First-principles data

- Fe<sub>2</sub>Ni<sub>3</sub> [C2/m], (100) facet, 7.2 Å slab: PBE density of states within about 0.2 eV of the Fermi level 1.127 states/eV per atom, spin polarisation near the Fermi level -71.77 %, largest spin moment on one atom 2.834 μB
- CoNiSi<sub>2</sub> [Pmn2<sub>1</sub>], Sb<sub>Si</sub> defect (site 2 of 2), (100) biaxial strain ε<sub>∥</sub> = -1.5% (ordered-cell indexing), 6.25% Sb: LDA density of states within about 0.4 eV of the Fermi level 0.322 states/eV per atom
- MgZnO2 [P-4m2], neutral Zn vacancy, 32-atom cell, from the pure elements: PBEsol formation energy 6.13 eV
- Ga4AlAs5 [Imm2], (100) surface, 8.1 Å film: PBE ionization energy 4.99 eV
- TaWS<sub>3</sub>Se [C2/m]: MACE-MPA-0 (machine-learned potential) (remark: doubtful: it includes the strain energy of another functional's geometry) formation energy -0.85 eV/atom
- CoCu<sub>2</sub> [Fm-3m], (311) facet, 8.2 Å slab: PBEsol spin polarisation near the Fermi level -71.44 %, largest spin moment on one atom 1.784 μB
- W3ReS6Se2 [Cm]: PBE+D3(BJ) volume 17.8 Å³/atom
- Li<sub>2</sub>ClF [P4/mmm]: r²SCAN+D3(BJ)-ATM mean electronic relative permittivity 2.455, long-wavelength refractive index (mean over directions) 1.567, birefringence (extraordinary less ordinary index) -0.036
- Ti<sub>3</sub>GeO<sub>8</sub> [P2/m], V<sub>Ti</sub> (q = 0) defect (site 2 of 2), supercell size: 48 atoms, reference: pure elements: MACE-MPA-0+D3(BJ) (machine-learned potential) formation energy 13.74 eV
- Sr<sub>2</sub>HfZrO<sub>6</sub> [I4/m]: r2SCAN formation energy -3.62 eV/atom
- ordered Cd<sub>0.75</sub>Hg<sub>0.25</sub>S [Cm]: PBE theoretical band gap 0.70 eV
- monoclinic NaOH [P2<sub>1</sub>/m], (010) facet, 8.4 Å slab: SCAN electron affinity 1.25 eV
- ScHf3 [P63/mmc]: rVV10 (remark: doubtful: it includes the strain energy of another functional's geometry) formation energy -0.01 eV/atom
- stishovite (SiO<sub>2</sub>), (100) facet, 6.3 Å slab: HSE06@PBE ionization energy 10.09 eV; vs experiment: SiO2 (amorphous): ionisation energy = 9.4 eV
- Nb<sub>3</sub>CN<sub>2</sub> [P-6m2], V<sub>Nb</sub> (q = 0) defect (next to 3 C and 3 N), supercell size: 24 atoms, reference: pure elements: PBE formation energy 4.05 eV
- Nb2WMoS8 [Pmm2], Se substituting for S (next to 1 Nb and 2 W), 1 in 16: PBE+D3(BJ) density of states within about 0.4 eV of the Fermi level 0.436 states/eV per atom